When a hexagonal wurtzite Al0.67Sc0.33N(0001) slab between the Ru-terminated (001) surfaces of two RuAl electrodes shorted together (8 cation planes thick, ordered alloy with zigzag chains of the rarer cation, CsCl-type RuAl strained to fit the film, abrupt single-domain model, at the interface that the polarization points toward) is calculated with r2SCAN+rVV10 (remark: not checked against measurements; the electrode is strained by up to 5.5%), the Sc(film)–Ru(electrode) contacts per unit interface area is 14.5 per nm², the minimum distance between Sc in the film and Ru in the electrode is 2.52 Å and the mean separation of film Sc and electrode Ru atoms in contact across the interface is 2.96 Å.